Simulation summary

Ta2Hf3C5 [C2/m], neutral Hf_{Ta} defect, supercell size: 30 atoms, reference: pure elements by PET-MAD-S 1.6 (machine-learned potential) → defect formation energy -0.81 eV
V3P [I-4], neutral H interstitial, 32-atom cell by r2SCAN-L → density of electronic states g(E) within roughly 0.4 eV on either side of the Fermi level 0.818 states/eV per atom
AlCoMn2 [P4mm], (1 1 0) facet, film 4.0 angstroms in thickness by r²SCAN (remark: doubtful: a reported test of magnetic order or of stability may not show what is said of it) → net magnetization 2.25 μB per atom
In5PAs2Sb2 [I-4m2], (100) surface, 6.6 Å film by LDA → calculated Eg^dir 0.546 eV
InNa4Br5 [I4/m], (1 0 0) facet, film 19.2 angstroms in thickness by LDA → EA 2.37 eV
Pd2AgCu5 [I4/mmm], neutral Pd vacancy, 32-atom cell, from the pure elements by r2SCAN+D3(BJ)-ATM → defect formation energy 1.78 eV
TiCoNiAl [F-43m], Pt substituting for Co, 1 in 8 by PET-OMat-S (machine-learned potential) → substitutional energy -0.77 eV
ZrHfSe3Te [C2/m], neutral V_{Se} defect (next to 2 Hf and 1 Zr), supercell size: 36 atoms, reference: pure elements by rVV10 → defect formation energy 2.86 eV